Q: What does r2SCAN on r2SCAN+rVV10 geometries give for a surface Ru atom (bonded to 9 Ru, and to Cl of the adsorbate; 1.2 Å below the adsorbate-free surface's top heavy atom; one of 4 alike) beside reacted Si2Cl6 (split into Cl4Si2 (on O and Ru) and 2 × Cl (on Ru)) on 0.25 ML O(hcp)/Ru(0001)-(2×2) (adsorbed at a surface density of 0.99 × 10¹⁴ per cm²) (remark: other products may be lower)?
A: The atoms-in-molecules (AIM) charge on Ru in the ground state is 0.11 e, the q_Bader(Ru) with the core hole (hole charge included) is -0.18 e and the initial-state Ru 3d5/2 CLS range over like atoms (max − min) is 0.27 eV.